DFT results

Task: estimate the rev-vdW-DF2 result for ZrPt2Se3Te3 (P31m, trigonal) (constrained to the TiPt2Se3Te3 lattice).
Answer: density of states within about 0.2 eV of the Fermi level 0.232 states/eV per atom

Q: What does r2SCAN meta-GGA give for Co8NiIr (P3m1, trigonal)?
A: The density of states within about 0.2 eV of the Fermi level is 0.725 states/eV per atom, the spin polarisation near the Fermi level is -51.19 % and the largest spin moment on one atom is 1.894 μB.

Task: estimate the SCAN result for CaPdCuGa2 (I-4m2, tetragonal) (at p = 10 GPa).
Answer: density of states within about 0.2 eV of the Fermi level 0.462 states/eV per atom

Q: What does WC give for TaCo4Au (F-43m, cubic)?
A: The density of states within about 0.2 eV of the Fermi level is 1.456 states/eV per atom, the spin polarisation near the Fermi level is -59.30 % and the largest spin moment on one atom is 0.781 μB.

Q: What does r2SCAN meta-GGA give for Cu5Zn4Al (P4/mmm, tetragonal)?
A: The density of states within about 0.2 eV of the Fermi level is 0.220 states/eV per atom.

Q: What does DFT (PBEsol) give for Ti2Fe3Co2 (Cm, monoclinic) (remark: doubtful)?
A: The density of states within about 0.2 eV of the Fermi level is 1.041 states/eV per atom, the spin polarisation near the Fermi level is -25.69 % and the largest spin moment on one atom is 2.208 μB.

Q: What does r2SCAN meta-GGA give for K2N2Cl (C2/m, monoclinic) (uniaxial strain ε = +1.5% along [100])?
A: The density of states within about 0.2 eV of the Fermi level is 0.535 states/eV per atom, the energy relative to the unstrained cell is 0.309 meV/atom and the uniaxial stress, positive in tension is 0.307 GPa.

Task: estimate the TM result for 1T-palladium diselenide.
Answer: density of states within about 0.2 eV of the Fermi level 0.398 states/eV per atom and mean Fermi velocity 5.377 10⁵ m/s

Q: What does r2SCAN meta-GGA give for LuNiP2 (P4/nmm, tetragonal)?
A: The density of states within about 0.2 eV of the Fermi level is 0.673 states/eV per atom.

Q: What does r2SCAN meta-GGA give for YScGa6 (P4/mmm, tetragonal)?
A: The density of states within about 0.2 eV of the Fermi level is 0.381 states/eV per atom.

Q: What does r2SCAN meta-GGA give for Pd5AuBi4 (Immm, orthorhombic) (at p = 4 GPa)?
A: The density of states within about 0.2 eV of the Fermi level is 0.422 states/eV per atom.

Q: What does vdW-DF3-opt1 give for Cd2SeTe (P4/nmm, tetragonal)?
A: The density of states within about 0.2 eV of the Fermi level is 0.356 states/eV per atom.